Relaxed structures from a DFT study of Pd on S's site in free-standing monolayer 2H-MoS2

They can include metastable forms and reference structures, such as a clean host or a free molecule. Learned potentials proposed many of the starting structures, and made any amorphous part.

A slab (Mo36PdS71, charge +1, net moment 1 μB), relaxed in HSE06:
108
Lattice="18.902 0 0 -9.451 16.3696 0 0 0 19" pbc="T T F"
S -0.001 1.822 7.762
S 3.157 1.828 7.757
S 6.3 1.822 7.803
S 9.451 1.825 7.813
S 12.602 1.822 7.805
S 15.744 1.827 7.759
S -1.585 4.544 7.759
S 1.584 4.544 7.758
S 7.88 4.547 7.816
S 11.023 4.547 7.817
S 4.73 4.553 7.803
S 14.172 4.552 7.805
S -3.158 7.272 7.804
S 0 7.282 7.792
S 3.158 7.273 7.804
S 6.3 7.274 7.816
S 9.451 7.278 7.819
S 12.601 7.273 7.816
S -4.729 10.004 7.811
S -1.574 10.002 7.804
S 1.575 10.002 7.805
S 4.728 10.005 7.813
S 7.879 10 7.816
S 11.022 10 7.815
S -6.302 12.727 7.801
S -3.153 12.728 7.803
S 0.001 12.734 7.806
S 3.153 12.728 7.806
S 6.301 12.727 7.804
S 9.45 12.73 7.804
S -7.887 15.45 7.759
S -4.722 15.461 7.789
S -1.57 15.46 7.804
S 1.571 15.46 7.806
S 4.721 15.461 7.793
S 7.886 15.45 7.761
Mo 0 0.014 9.288
Mo 3.129 0.007 9.315
Mo 6.3 0 9.346
Mo 12.602 0 9.35
Mo 15.772 0.007 9.318
Mo -1.573 2.722 9.284
Mo 1.572 2.722 9.283
Mo 4.715 2.732 9.342
Mo 14.187 2.732 9.345
Mo -3.141 5.445 9.344
Mo 0 5.439 9.317
Mo 3.141 5.445 9.343
Mo -1.579 8.177 9.348
Mo 1.579 8.177 9.348
Mo -7.876 13.648 9.343
Mo -4.73 13.648 9.345
Mo 4.73 13.648 9.349
Mo 7.876 13.648 9.344
Mo 9.451 0.005 9.357
Mo 7.869 2.726 9.361
Mo 11.033 2.725 9.362
Mo 6.301 5.453 9.362
Mo 9.451 5.46 9.367
Mo 12.6 5.453 9.363
Mo -4.723 8.186 9.36
Mo 4.723 8.186 9.361
Mo 7.872 8.183 9.367
Mo 11.03 8.183 9.366
Mo -3.148 10.91 9.355
Mo 0 10.915 9.354
Mo 3.147 10.91 9.358
Mo 6.306 10.914 9.361
Mo 9.451 10.92 9.361
Mo 12.596 10.914 9.359
Mo -1.58 13.64 9.353
Mo 1.58 13.64 9.355
S 3.09 1.813 10.861
S 6.281 1.815 10.899
S 9.45 1.819 10.909
S 12.62 1.816 10.902
S 15.813 1.813 10.864
S -1.537 4.491 10.864
S 1.537 4.491 10.863
S 4.713 4.543 10.9
S 7.874 4.542 10.912
S 11.027 4.543 10.913
S 14.189 4.543 10.902
S -3.144 7.26 10.9
S 0 7.253 10.883
S 3.143 7.26 10.9
S 6.294 7.272 10.913
S 9.451 7.278 10.916
S 12.608 7.273 10.912
S -4.724 10.008 10.907
S -1.572 9.996 10.9
S 1.571 9.995 10.902
S 4.724 10.007 10.909
S 7.878 10.007 10.913
S 11.025 10.007 10.911
S -6.304 12.745 10.898
S -3.158 12.734 10.899
S -0.001 12.734 10.902
S 3.157 12.734 10.902
S 6.305 12.745 10.901
S 9.451 12.748 10.899
S -7.905 15.515 10.863
S -4.746 15.474 10.88
S -1.58 15.46 10.9
S 1.578 15.46 10.902
S 4.746 15.474 10.884
S 7.907 15.516 10.865
Pd -0.001 1.829 11.243
